Relaxed structures from a DFT study of the aqueous cleavage of the Si-C bond of Si(OH)3-CH2F (a cluster model of a low-k film, as made or after a plasma) by water; 3 further explicit waters

They can include metastable forms and fragments. Learned potentials proposed many of the starting structures.

The reactants' complex (1 C, 1 F, 13 H, 7 O and 1 Si atoms, singlet), relaxed in B3LYP-D4 in a continuum of water:
23
pbc="F F F"
O -1.711 0.454 -0.428
Si -0.662 -0.43 -1.366
O -0.306 -1.77 -0.519
O 0.626 0.473 -1.79
C -1.52 -0.991 -2.939
F -2.102 0.128 -3.602
O 1.782 -1.787 1.133
O 1.239 0.606 2.332
O 1.851 1.973 0.046
O -1.459 0.524 2.326
H -1.988 1.329 -0.744
H 0.491 -1.79 0.085
H 1.078 1.051 -1.11
H -2.331 -1.705 -2.73
H -0.82 -1.462 -3.647
H 1.684 -0.934 1.624
H 2.62 -1.708 0.651
H 0.249 0.584 2.424
H 1.589 0.865 3.198
H 1.475 2.865 0.093
H 1.648 1.558 0.922
H -1.614 0.466 1.354
H -1.819 -0.3 2.688

The products' complex (1 C, 1 F, 13 H, 7 O and 1 Si atoms, singlet), relaxed in B3LYP-D4 in a continuum of water:
23
pbc="F F F"
O -1.538 -1.205 -2.818
Si -1.151 -0.87 -1.263
O 0.443 -1.15 -0.924
O -2 -1.855 -0.287
C 2.213 1.875 -1.17
F 2.23 0.706 -1.972
O -1.388 -1.847 2.337
O 0.909 -0.437 1.748
O -1.493 0.716 -1.118
O -0.526 1.854 1.135
H -1.483 -2.125 -3.117
H 1.098 -0.59 -1.383
H -1.806 -1.863 0.69
H 3.054 2.505 -1.486
H 2.32 1.565 -0.122
H 1.253 2.381 -1.334
H -0.54 -1.345 2.306
H -1.994 -1.29 2.849
H 0.947 -0.771 0.824
H 0.04 1.126 1.482
H -1.173 1.178 -0.297
H 1.801 -0.539 2.113
H -1.215 1.98 1.806

An intermediate (1 C, 1 F, 13 H, 7 O and 1 Si atoms, singlet), relaxed in B3LYP-D4 in a continuum of water:
23
pbc="F F F"
O 0.785 -0.662 -2.164
Si 0.944 0.174 -0.721
O 2.246 1.141 -1.257
O 1.716 -0.604 0.552
C -0.301 1.525 -0.257
F 0.253 2.837 -0.346
O -0.607 -1.078 -0.194
O 0.779 -0.615 3.154
O -1.755 -0.836 2.198
O -1.874 -1.316 -2.614
H 1.379 -0.333 -2.855
H 2.315 2.011 -0.839
H 2.646 -0.342 0.628
H -1.177 1.502 -0.923
H -0.656 1.405 0.778
H -1.086 -0.961 0.677
H -1.282 -1.186 -0.905
H 1.013 0.24 3.546
H 1.155 -0.59 2.242
H -2.241 -0.004 2.296
H -0.902 -0.699 2.684
H -0.944 -1.054 -2.785
H -2.406 -0.556 -2.895

An intermediate (1 C, 1 F, 13 H, 7 O and 1 Si atoms, singlet), relaxed in B3LYP-D4 in a continuum of water:
23
pbc="F F F"
O -0.811 0.39 -0.938
Si -0.657 0.338 0.843
O -0.483 0.152 2.589
O 0.598 1.494 0.76
C -2.481 0.904 0.94
F -2.976 1.151 2.265
O -0.174 -1.3 0.641
O 1.744 -1.72 -0.991
O 0.177 -1.077 -2.889
O 2.796 0.59 -0.601
H -0.927 1.288 -1.279
H -1.214 0.549 3.084
H 0.903 1.746 1.645
H -3.143 0.141 0.502
H -2.633 1.841 0.381
H 2.283 -0.853 -0.865
H -0.062 -1.737 1.498
H 0.998 -1.64 -0.281
H 1.213 -1.58 -1.862
H -0.297 -0.521 -2.196
H -0.452 -1.766 -3.155
H 3.556 0.617 0.001
H 2.04 0.992 -0.095
